[ωB97M-V//ωB97X-D3(BJ)] the gas-phase dissociation SiF2(OtBu) → SiF(OtBu) + F (remark: not checked against measurements): energy required to break the bond at T = 0 K = 4.32 eV
[B2GP-PLYP-D3(BJ)//ωB97X-D3(BJ)] gas-phase dissociation GeF4(NCMe) → GeF3(NCMe) + F, NCMe: acetonitrile (remark: not checked against measurements): energy required to break the bond at T = 0 K = 5.27 eV
[PBE0-D3(BJ)//ωB97X-D3(BJ)] gas-phase dissociation Si(NMe2)2(OH) → Si(NMe2)(OH) + NMe2 (remark: not checked against measurements): energy required to break the bond at T = 0 K = 1.91 eV
[ωB97M-V//ωB97X-D3(BJ)] gas-phase bond fission of CCl2Br yielding CCl2 + Br (remark: not checked against measurements): energy required to break the bond at T = 0 K = 2.11 eV
[PBE0-D3(BJ)//ωB97X-D3(BJ)] the gas-phase dissociation Zn(CH2tBu)Cl → Zn(CH2tBu) + Cl (remark: not checked against measurements): energy required to break the bond at T = 0 K = 4.61 eV
[ωB97M-V//ωB97X-D3(BJ)] gas-phase bond fission of ReO3Cl yielding ReO3 + Cl (remark: not checked against measurements): energy required to break the bond at T = 0 K = 4.08 eV
[ωB97M-V//ωB97X-D3(BJ)] gas-phase dissociation SnCl(OMe) → Sn(OMe) + Cl (remark: not checked against measurements): energy required to break the bond at T = 0 K = 4.18 eV
[ωB97M-V//ωB97X-D3(BJ)] bond scission in a free Co(SiCl3)(CO)2 molecule to form Co(SiCl3)(CO) and CO (remark: not checked against measurements; a ground state's spin is unsure): energy required to break the bond at T = 0 K = 0.78 eV
[ωB97M-V//ωB97X-D3(BJ)] the gas-phase dissociation CClBr3 → CClBr2 + Br (remark: not checked against measurements): energy required to break the bond at T = 0 K = 2.21 eV
[B2GP-PLYP-D3(BJ)//ωB97X-D3(BJ)] the gas-phase dissociation HfCpCl → HfCl + Cp (remark: not checked against measurements; a ground state's spin is unsure; spin-contaminated): energy required to break the bond at T = 0 K = 4.75 eV
[CCSD(T)//ωB97X-D3(BJ)] gas-phase bond fission of AsOI yielding AsO + I (remark: not checked against measurements): energy required to break the bond at T = 0 K = 2.10 eV
[ωB97M-V//ωB97X-D3(BJ)] the gas-phase dissociation HfO2 → HfO + O (remark: not checked against measurements): energy required to break the bond at T = 0 K = 5.28 eV